Calculated properties

crystal; system; functional; remark; result
HfO2/SiO2 on Si(001) (model 2); "Si atom (bonded to 1 O at 1.60 Å and 2 Si at 2.28 Å; 0.0 Å from the defect's centre; 1.0 Å into the Si from the Si/SiO2 interface at the channel's lower face) at a Si dangling bond (backed by two Si and one O) (charge +1; 1.0 Å into the Si from the Si/SiO2 interface at the channel's lower face) in a stack"; hybrid DFT (HSE06); one small model of the interface; IAO atomic charge of silicon in the electronic ground state 0.86 e
loss of H from the side group of cyclo[C(C(CH₃)₂)CHCHC(CH₃)CHCH]* to the surface, giving cyclo[C(C(CH₂)(CH₃))CHCHC(CH₃)CHCH]* + H*, on Ru(0001); -; harmonic transition-state theory on optB88-vdW//rev-vdW-DF2; the same calculation in rev-vdW-DF2 missed its lab check on barriers; "log10 k_fwd (s⁻¹) at 200 °C 6.5; log10 k_fwd (s⁻¹) at 300 °C 7.6; log10 k_fwd (s⁻¹) at 400 °C 8.4; log10 kb (s⁻¹ per site, unit coverages) at 300 °C 3.7"
InGaZnO₄ (amorphous, low density, 5.24 g/cm³); "O atom (bonded to 1 In, 2 Ga and 1 Zn; 3.69 Å from the defect) at an O vacancy (charge 0; the missing O was bonded to 1 Ga and 2 Zn; nearest metals Zn at 1.4 Å, Zn at 1.6 Å, Ga at 1.6 Å, Zn at 3.5 Å and Ga at 3.6 Å)"; DFT (r2SCAN); "not checked against measurements; a learned potential made the glass; with the core hole its sign may differ"; "O 1s XPS binding energy shift (initial-state approximation) referenced to the mean of all O sites in the defect-free film -0.15 eV; O 1s binding energy shift in the initial-state approximation, relative to the same atom without the defect 0.00 eV"
Si; Irᵢ, charge 0, spin 1/2, about Cs symmetry, nucleus: Si with 4 Si at 2.33 to 2.53 Å and 1 Ir at 2.38 Å, 4.69 Å from the atom with the most spin; PBEsol on HSE06 geometries; the isotropic part lacks core polarization; "isotropic ²⁹Si hyperfine parameter A_iso -10.0 MHz; anisotropic ²⁹Si hyperfine constant b (A∥ = a + 2b) -10.9 MHz"
gas-phase ion-pair formation e⁻ + Ti(OMe)2 → Ti(OMe)⁺ + OCH3⁻ + e⁻; -; r2SCAN-D4//ωB97X-D3(BJ); not checked against measurements; 0 K thermochemical threshold energy 9.49 eV
W(110) with 3.5 Cl/nm² on the terrace; etch step *WO + *Cl → WOCl(g) (the W is an adatom, and takes Cl from the terrace), periodic surface cell, 1.13 nm² in area; rev-vdW-DF2//r2SCAN+rVV10; not checked against measurements; "activation energy 0.50 eV; ETS − E_products(ads) 1.19 eV"
clean Cu(111) surface; "reaction HfCp(NMe2)3 → C11H22HfN3* + H* (by C-H scission; HfCp(NMe2)3 = (cyclopentadienyl)tris(dimethylamido)hafnium) at a full inhibitor layer of butanethiol (bound by BuSH → C4H9S* + ½ H2; 6.1 per nm²), less one molecule per cell,, 1.48 nm² supercell, gas pressure 10 Pa"; transition-state theory on rev-vdW-DF2//r2SCAN+rVV10; "not checked against measurements; a surface atom is drawn up, over an unknown barrier; an unconfirmed saddle; with estimated vibrations"; "Arrhenius activation energy for reaction from the adsorbed state (250 °C) 2.47 eV; log10(k/s⁻¹) from the adsorbed state at 250 °C -11.1; log10 of the probability of reaction per gas-surface collision at 250 °C -25.2"
amorphous InGaZnO_x (In/Ga/Zn molar ratio 1/1/2); "O atom (bonded to 2 In and 1 Ga; 3.99 Å from the defect) at an O vacancy holding one H (charge -1; as H on metal; the missing O was bonded to 1 In and 2 Zn; nearest metals Zn at 1.6 Å, Zn at 1.9 Å, In at 2.0 Å, Zn at 3.0 Å and Zn at 3.1 Å)"; HSE06 on r2SCAN geometries; "such values missed their lab check; a learned potential made the glass; it may ionize in a larger cell; metals trap two of the electrons, and in HSE06 such forms are almost never as stable as charge +1"; NQCC C_Q for ¹⁷O 5.44 MHz
the gas-phase dissociative ionization e⁻ + InMe2(NEtMe) → InMe2 + NEtMe⁺ (rearranged) + 2 e⁻; -; B2GP-PLYP-D3(BJ)//ωB97X-D3(BJ); not checked against measurements; 0 K thermochemical threshold energy 7.88 eV
O vacancy near the SiO₂/4H-SiC(11-20) interface; layer: amorphous SiO₂, distance from interface 1: 0.6 Å, bonded atoms: 2 Si; HISS; "one site in one model; the same calculation in HSE06 missed its lab check"; "thermodynamic transition level ε(+2/+1) relative to the 4H-SiC valence band maximum 0.33 eV; thermodynamic transition level ε(+1/0) relative to the 4H-SiC valence band maximum 0.33 eV"
OH-terminated amorphous SiO₂ (4.1 OH nm⁻²); "MoCl5 adsorbed on a full inhibitor layer of acetic acid (bound by AcOH + OH* → C2H3O2* + H2O; 3.4 per nm²), less one molecule per cell,, 1.45 nm² of surface per supercell"; optB88-vdW//r2SCAN+rVV10; "not checked against measurements; one patch of a glass that a learned potential made; the slab has a lower form"; non-dissociative adsorption energy (negative if bound) -1.15 eV
freestanding ZrO₂ membrane with (010) faces and 6 cation layers, derived from the polar oIII polymorph (Pca2_1); polar c axis, 2 O adsorbed as peroxide per 27 Å² cell on each surface; LDA on r2SCAN+rVV10 geometries; not checked against measurements; "surface energy σ (mean of both faces, relative to the crystal and free O2 at 0 K) 1.65 J m-2; total energy referenced to the bulk monoclinic (P21/c) crystal and isolated O₂ molecules at T = 0 K 499.3 meV per cation; polymorph energy of the bulk from which the slab was cut, measured from the monoclinic (P21/c) bulk 40.1 meV per cation; surface peroxide formation energy E_f per extra O atom (bare slab reference, O₂ reservoir, negative if favorable) -0.237 eV; absolute vacuum-level difference between the two surfaces 0.02 eV"
Si(100)-(2×1), with one H on each dimer atom versus amorphous SiO2 with 4.1 OH per nm²; initial uptake of Si2Cl6 with no inhibitor, precursor at 10 Pa; transition-state theory on HSE06-D3(BJ)//r2SCAN+rVV10 (no better than guessing on published processes); "r2SCAN+rVV10 missed its lab check on sticking probabilities; first steps on ideal surfaces, not a film's selectivity; one patch of a glass that a learned potential made; the limits are for a further step that takes 1 s or no time; the slab has a lower form; this approach missed its lab check on selectivity; uptake on SiO2 may be too low"; "lower bound on log10 of the uptake rate on hydrogen-terminated silicon relative to SiO₂ at 250 °C -10.4; lower bound on log10 of the uptake rate on hydrogen-terminated silicon relative to SiO₂ at 400 °C -7.8; lower bound on log10 of the uptake rate on hydrogen-terminated silicon relative to SiO₂ at 550 °C -6.2; upper bound on log₁₀[r_uptake(H-terminated Si)/r_uptake(SiO₂)] at T = 250 °C -7.3; upper bound on log₁₀[r_uptake(H-terminated Si)/r_uptake(SiO₂)] at T = 400 °C -5.4; upper bound on log₁₀[r_uptake(H-terminated Si)/r_uptake(SiO₂)] at T = 550 °C -4.2"
gas-phase reaction Zn(OEt)2 + HF → ZnF(OEt) + EtOH; -; ωB97M(2)//PBE0-D3(BJ); "not checked against measurements; the saddle lies below the separated products; the reactants first form a complex; the barrier from the reactants' complex may be much higher"; Δ‡H (one step, 298 K, from separated reactants) -46.0 kJ mol⁻¹
amorphous In-Ga-Zn oxide (In:Ga:Zn = 1:1:4); "O atom (bonded to 1 Ga and 3 Zn; 2.84 Å from the defect) at an O vacancy (charge +2; the missing O was bonded to 1 In, 1 Ga and 2 Zn; nearest metals Ga at 2.0 Å, Zn at 2.1 Å, Zn at 2.6 Å, In at 2.7 Å and Zn at 3.2 Å)"; HSE06 on r2SCAN geometries; "such values missed their lab check; a learned potential made the glass; includes a lasting rearrangement of the glass"; NQCC C_Q for ¹⁷O 3.65 MHz
amorphous In-Zn-O with In:Zn = 1:3; "O atom (neighbours Zn at 1.90 Å (which has 4 O), Zn at 1.92 Å (3 O), Zn at 2.13 Å (5 O), Zn at 2.16 Å (5 O); 3.42 Å from the defect) at an O vacancy (charge +1; the missing O was bonded to 1 In and 3 Zn; nearest metals Zn at 1.8 Å, Zn at 2.0 Å, Zn at 2.4 Å, In at 2.6 Å and Zn at 3.1 Å)"; DFT (r2SCAN); "not checked against measurements; a learned potential made the glass; it may ionize in a larger cell; this form is never the stable one in HSE06"; "¹⁷O a_iso -19.6 MHz; principal ¹⁷O hyperfine coupling constant of smallest magnitude -12.9 MHz; ¹⁷O hyperfine principal value (intermediate in magnitude) -13.0 MHz; oxygen-17 principal hyperfine parameter A of largest magnitude -33.0 MHz"
a free-standing (110) film of 10 cation layers cut from rock salt (Fm-3m) MgO; 2×2 cell, with 2 NH3 taken up on each face per 50 Å² cell; r2SCAN+rVV10; "the same calculation in HSE06 missed its lab check; sensitive to the arrangement of H; the k-mesh can miss a band edge"; E_vac − E_VBM(bulk) averaged over both surfaces 5.77 eV
the gas-phase abstraction RuCl2(CO)3 + SiH3 → RuCl(CO)3 + SiH3Cl; -; ωB97X-D3(BJ); -; "first reactant's reacting Ru–Cl bond length 2.31 angstrom; Ru-Cl Mayer BO (reacting bond, reactant 1) 0.95; atomic charge of Ru in the first reactant from Hirshfeld population analysis 0.39 e"
aqueous Si-O scission with the HF/H₃O⁺ pair as the etchant (Si(OSiH₃)₃-OH cluster for SiO₂); associative mechanism, 3 additional explicit waters, preformed etchant complex at 1 mol/L; ωB97M-V/SMD//B3LYP-D4; this method missed its lab check; "electronic energy of the entrance-channel complex relative to the separated-reactant asymptote -41.6 kJ mol⁻¹; electronic energy of TS1 (Si–F bond formation and 2 H transfers) relative to the separated reactants -5.7 kJ mol⁻¹; electronic energy of INT1 (adduct) relative to the isolated reactants -29.6 kJ mol⁻¹; electronic energy of the second transition state (hydrogen transfer) with respect to the isolated reactants -28.1 kJ mol⁻¹; INT2 (adduct) electronic energy relative to infinitely separated reactants -50.7 kJ mol⁻¹; ΔE(TS3, Si–O cleavage) relative to isolated reactants -37.2 kJ mol⁻¹"
gas-phase dissociative ionization e⁻ + CuCp(py) → Cu(py)⁺ + Cp + 2 e⁻; py: pyridine; B2GP-PLYP-D3(BJ)//ωB97X-D3(BJ); not checked against measurements; 0 K thermochemical threshold energy 8.82 eV
H-transfer step from adsorbed BHF₂ to the Mo(111) surface, BHF₂* → BF₂* + H*; -; RPBE//rev-vdW-DF2; not checked against measurements; reaction energy for separately adsorbed reactants and products -0.12 eV
an isolated pair of neutral P and Sc atoms; lowest electronic state found, head-on collision, by centre-of-mass energy; scalar-relativistic ωB97M-V; not checked against measurements; "minimum internuclear distance at a collision energy of 1000 eV 0.444 angstrom; minimum internuclear distance at a collision energy of 3000 eV 0.2879 angstrom"
the aqueous cleavage of the Si-C bond of Si(OH)F2-CH2SiH3 (a cluster model of SiC or SiCO) by water; 3 further explicit waters, in pure water, associative path; ωB97M-V/SMD//B3LYP-D4; "this method missed its lab check; the change with temperature is unreliable"; "Gibbs free energy barrier at 80 °C (largest rise from the reactants or any preceding minimum) 169.6 kJ mol⁻¹; log10 of the Eyring rate constant per bond (s⁻¹) in pure water at 80 °C -12.2; Gibbs free energy barrier at 160 °C (largest rise from the reactants or any preceding minimum) 183.3 kJ mol⁻¹; log10 of the Eyring rate constant per bond (s⁻¹) in pure water at 160 °C -9.2"
CH₂N(ads) → HCN(ads) + H(ads) on hexagonal MoSi₂(10-11) (Si termination); -; optB88-vdW//rev-vdW-DF2; not checked against measurements; reaction energy for separately adsorbed reactants and products -0.16 eV
bare TiN(100); "N atom (in C2H6N; bonded to 2 C, and to Ti of the surface) of the adsorbed product of the step HfCp(NMe2)3 → Hf(C5H5)(NMe2)2* + NMe2*, coverage 0.86 per nm²"; r2SCAN on r2SCAN+rVV10 geometries; "the program warned about the relaxation's electronic state; the product may have lower forms"; Bader charge on N in the ground state -1.24 e
aqueous [Ga(CH3N5)(OH)2(H2O)3]⁺; "octahedral, singlet, ligand bound by 1 ring N, protonated at ring N; ligand, in any protonation state: 5-aminotetrazolate"; ωB97M-V/SMD//B3LYP-D4 with no outer waters; -; "HOMO level -9.626 eV; energy of the lowest unoccupied molecular orbital (which may be diffuse) 0.395 eV; continuum solvation energy -372.3 kJ mol⁻¹; dipole moment (origin at the center of mass) 13.12 D"
single Pt atom on free-standing ML 1T-ZrS₂ with a top-bottom S vacancy pair at the shortest possible separation; adsorbed state, relaxed; r2SCAN+rVV10; -; "Bader charge of Pt -0.97 e; Pt magnetic moment (Hirshfeld) 0.00 μB; net spin moment 0 μB; shortest platinum–zirconium distance 2.63 angstrom"
reaction AsO₂Br(g) → AsOBr(g) + O(g); -; PBE0-D3(BJ)//ωB97X-D3(BJ); not checked against measurements; BDE at 0 K 2.80 eV
tetragonal (P42/nmc) ZrO2 with Yb on 6.25% of the cation sites and compensating vacancies on 1.56% of the O sites; stress-free, one quasi-random Zr30Yb2O63 cell; DFT (PBEsol); the same calculation in r2SCAN+rVV10 missed its lab check; "mean strain-clamped static permittivity, electronic plus ionic 43.3; minimum principal static dielectric constant (clamped, constant strain) 22.2; intermediate principal static dielectric constant at constant strain 53.2; highest principal component of the static clamped-strain permittivity 54.7"
cubic BN; C_B, charge 0, spin 1/2, about C3v symmetry, nucleus: N with 4 B at 1.55 to 1.56 Å, 3.75 Å from the atom with the most spin, mean of 3 alike; DD-PBE0 on HSE06 geometries; this charge is never the stable one; "¹⁴N isotropic hyperfine coupling constant 5.50 MHz; dipolar hyperfine coupling T of ¹⁴N (A∥ = A_iso + 2T) 0.29 MHz; ¹⁴N quadrupole coupling constant e²qQ/h 0.06 MHz; atomic spin population (Voronoi partitioning) 0.005 electrons"
gas-phase reaction Rh(CH2CHCHCH2)Cp → Rh(CH2CHCHCH2) + Cp; -; PBE0-D3(BJ); not checked against measurements; "reaction enthalpy ΔrH at T = 298 K 427.1 kJ mol⁻¹; reaction entropy at 298 K and 1 bar 220 J/(mol K)"
polar orthorhombic (Pca21) ZrO2 with Ca on 3.12% of the cation sites and Mo on 3.12% of the cation sites; stress-free, one quasi-random Zr30CaMoO64 cell, uniform polarization reversal through the tetragonal structure; DFT (r2SCAN); not checked against measurements; "switching barrier Eb 25.3 meV per formula unit; reaction energy of polarization switching, E_final − E_initial, without dopant rearrangement -4.5 meV per formula unit; spontaneous polarization Ps (half the switched charge along c) 49.5 μC/cm²"